Calculated properties

With HSE06 hybrid DFT, we obtain for F6 Re1 Sr1 (R-3, no. 148) a maximum local spin moment of 1.810 μB. Calculations on O5 Ta1 V1 (P-1, no. 2) with r2SCAN meta-GGA yield a lowest optical phonon frequency at Γ (imaginary shown as negative) of 73.30 1/cm. With MS-PBEl, we obtain for TiAuAl (P-62m) a DOS within ~0.2 eV of E_F of 0.859 states/eV per atom. With rev-vdW-DF2, we obtain for Hf1 Mg3 Ni6 Zr2 (Immm, no. 71) a DOS within ~0.4 eV of E_F of 0.729 states/eV per atom. Calculations on ordered ZrPtGe₀.₅Sn₀.₅ (R3m, no. 160) with r2SCAN meta-GGA yield a unit-cell edge length a of 4.437 angstrom, a length of lattice vector c of 21.77 angstrom, a density ρ of 10.25 g cm⁻³, an average nearest-neighbor distance of 2.676 angstrom and an average distance from Ge to its 4 nearest neighbors of 2.699 angstrom. With r2SCAN meta-GGA, we obtain for In1 K1 S1 (P2₁/m, no. 11) (+3% (001) biaxial strain, out-of-plane dimension fixed) a static dielectric constant of 13. With DFT (PBEsol), we obtain for As1 Be1 P1 Pb1 (I2₁2₁2₁, no. 24) a lowest optical phonon frequency at Γ (imaginary shown as negative) of 60.73 1/cm. Calculations on Hf2TiSiO8 (I-4m2) (at 9 GPa) with r2SCAN meta-GGA yield an atomic volume of 11 A^3/atom. Calculations on NbSiC2 (R3m) with PET-OMAD-S (machine-learned potential) yield a lowest optical phonon frequency at Γ (imaginary shown as negative) of 143.6 1/cm. Calculations on O5 Ta2 (Cmmm, no. 65) (under biaxial strain of +3.6% in the (100) plane) with DFT (PBEsol) (remark: without LO-TO splitting) yield a highest-frequency Γ mode without LO–TO splitting of 794 1/cm. With SevenNet-l3i5+D3(BJ) (machine-learned potential), we obtain for Al2 N1 P1 (Pmc2₁, no. 26) (uniaxially strained by -4.5% along [010], zero transverse strain) a strain energy of 14.40 meV atom⁻¹ and a σ (uniaxial, tension positive) of -7.389 GPa. Calculations on Ag2 Mg1 Pd3 (P-3m1, no. 164) with EAM (force field) yield a lowest optical phonon frequency at Γ (imaginary shown as negative) of 55.99 1/cm. With PBEsol+D3, we obtain for Bi1 Li3 S4 (I-42m, no. 121) (remark: doubtful: it includes the strain energy of another functional's geometry) a ΔH_f of -0.8 eV per atom. With r2SCAN meta-GGA, we obtain for Ag1 In2 Li1 S4 (I-4, no. 82) a ΔH_f of -0.9 eV per atom. With HISS+SOC, we obtain for Ba2 Lu1 O6 P1 (Fm-3m, no. 225) (under biaxial strain of +1.6% in the (001) plane) (remark: without LO-TO splitting) a highest-frequency Γ mode without LO–TO splitting of 796 1/cm. With r2SCAN meta-GGA, we obtain for Cu1 Pd2 Sn1 (I4/mmm, no. 139) (under biaxial strain of -4.5% in the (010) plane) (remark: without LO-TO splitting) a highest-frequency Γ mode without LO–TO splitting of 214 1/cm.